At the HSE12+SOC level, LuTi2Ga4 (space group I4/mmm) shows an average DOS within approximately ±0.2 eV of the Fermi level of 0.388 states/eV per atom.
At the vdW-DF-cx level, V2WTi2 (space group R-3m, rhombohedral) shows an average DOS within approximately ±0.2 eV of the Fermi level of 1.485 states/eV per atom.
According to SG4, GeTe (space group Cmc2_1, orthorhombic) (on the lattice of SiTe) has an average DOS within approximately ±0.2 eV of the Fermi level of 0.215 states/eV per atom and a Fermi velocity averaged over the Fermi surface of 3.256 10⁵ m/s.
According to HISS, C15 TaV2 (space group Fd-3m, cubic) (+1.6% biaxial strain in the (111) plane) has an average DOS within approximately ±0.2 eV of the Fermi level of 0.884 states/eV per atom, a strain energy of 0.651 meV/atom and a mean biaxial stress (tension positive) of 1.814 GPa.